{"compound": "amorphous Al20.9P8.2Si6.4O64.5", "method": "r2SCAN+rVV10", "remark": "a learned potential made the glass", "volumetric mass density [g/cm³]": 2.734, "Young's modulus [GPa]": 95.466, "mean number of nearest neighbours around a cation": 4.280, "average bond length d_avg [angstrom]": 1.708, "ΔEf [eV per atom]": -2.956}
{"compound": "amorphous In24.5Mg9.7Ga3.2W2.8O59.8", "method": "r2SCAN+rVV10", "remark": "a learned potential made the glass", "volumetric mass density [g/cm³]": 6.222, "Young's modulus [GPa]": 107.507, "mean number of nearest neighbours around a cation": 5.398, "average bond length d_avg [angstrom]": 2.095, "ΔEf [eV per atom]": -2.071}
{"compound": "amorphous In15.4Zn13.8Hf11.3O59.5", "method": "r2SCAN+rVV10", "remark": "a learned potential made the glass", "density d [g/cm³]": 7.39}
{"compound": "amorphous Al19Si17.5O63.5", "method": "a learned potential", "volumetric mass density [g/cm³]": 2.511, "number of atoms per unit volume [atoms/nm³]": 74.850, "mean cation co-ordination number": 4.155}